* zinc-blende BP, point defect Al$_\text{i}$, charge +2, 1 unpaired electron, no free-carrier scattering, 1e20 defects/cm³: HSE06 (partly with r2SCAN force constants) + T-matrix and Boltzmann transport (remark: the same calculation in r2SCAN missed its lab check on dopants that give free carriers; leaves out scattering by the defect's spin or reorientation; from a small supercell, whose images affect the defect strongly; the force constants are rough) lattice thermal conductivity κ$_{L}$ at room temperature with the defect modeled as a massless force-constant perturbation 298 W m-1 K-1
* diamond (C), Sn$_\text{C}$-H$_\text{i}$, net spin 0 μB at charge +1 and 1 μB at charge 0: HISS (remark: the pair isn't bound at some charges; such values missed their lab check) vertical emission energy for radiative electron capture at charge state +1 2.03 eV, vertical optical ionization energy, electron to the conduction band, initial charge state 0 4.71 eV, vertical emission energy for recombination of a valence band hole with the defect in charge state 0 1.31 eV, vertical excitation energy from the VBM to the defect level, initial charge state +1 3.99 eV
* C-doped InAlP$_{2}$ (P4̅m2), 6.25% C_P, 1.4×10²¹ cm⁻³, ordered alloy, periodic array of neutral dopants, at the undoped r2SCAN lattice, no spin-orbit coupling: TASK on r2SCAN geometries (remark: the same calculation in HSE06 missed its lab check; the band edge that is followed isn't the host's outermost in this method) calculated energy gap change of the dopant-free host with an equal number of holes in a homogeneous neutralizing background 0.064 eV
* 4H-SiC slab with a bare (11$\bar{2}$0) face, surface C atom (bonded to H and 3 Si; level with the adsorbate-free surface's top heavy atom) beside reacted HF (split into F (on Si) and H (on C)), coverage 0.93 per nm²: r2SCAN on r2SCAN+rVV10 geometries (remark: other products may be lower) ground-state Bader charge of C -2.11 e, Bader charge of C with the core hole (hole charge included) -2.04 e
* rhombohedral LaAlO3 (R-3c), Sr on La's site, in its lowest form at each charge: HSE06 (remark: rough, as the host's stress is far from linear; the supercell may bias an open shell's anisotropy; not checked against measurements) Fermi level above E$_{V}$ at which the stable charge state changes between 0 and -1, for a hydrostatic volume change of -1.5% 0.217 eV, Fermi level above E$_{V}$ at which the stable charge state changes between 0 and -1, for a hydrostatic volume change of +1.5% 0.229 eV, defect level E(0/-1) − E$_{v}$, (001) biaxial strain of +2% 0.224 eV, (0/-1) charge transition level above the VBM at -1% strain under uniaxial stress along [100], most favorable defect orientation 0.137 eV, (0/-1) charge transition level above the VBM at +1% strain under uniaxial stress along [100], most favorable defect orientation 0.210 eV
* bare monoclinic-phase ZrO$_{2}$ ($\bar{1}$11) substrate, C atom (bonded to H and 2 C; one of 4 alike) of intact adsorbed benzotriazole, coverage 0.75 per nm²: r2SCAN+rVV10 bonded C–H distance 1.08 Å, min. C-C bond distance 1.38 Å, max. C-C bond distance 1.41 Å, vertical offset Δz from the highest non-H atom of the pre-adsorption surface 3.0 Å
* 4H-SiC (P63mc) with Mg on 6.25% of the C sites (3.0×10²¹ cm⁻³), periodic array of neutral dopants, site beside 4 Si (quasi-cubic), at the undoped r2SCAN lattice, site symmetry 1, no spin-orbit coupling: HSE06 on r2SCAN geometries (remark: not checked against measurements; the structure may be peculiar to so small a cell; another form is close in energy, and other methods may prefer it) calculated band center of the lowest impurity band in the band gap, measured from the valence band maximum 1.15 eV, calculated lower band edge of the lowest impurity band inside the band gap above the valence-band top 0.79 eV, calculated E$_{top}$ − E$_{VBM}$ of the lowest in-gap impurity band 1.53 eV, occupancy of the lowest-energy impurity band lying in the gap 100 %, fraction on Mg of the lowest impurity band in the gap 5 %, weight on atoms neighboring Mg of the lowest impurity band in the band gap 51 %
* H-substituted RhAl(110) (one Al replaced in the terminating Al/Rh plane), H sits at the side of the vacancy, whose formation is included: RPBE on rescaled rev-vdW-DF2 geometries (remark: the same calculation in rev-vdW-DF2 missed its lab check on pure metals) E$_{f}$(H_Al) with μ_H = ½ E(H$_{2}$, g) and μ_Al from bulk Al 2.33 eV, seg. energy (ref. like site at depth 4.3 Å, negative favors this site) -0.47 eV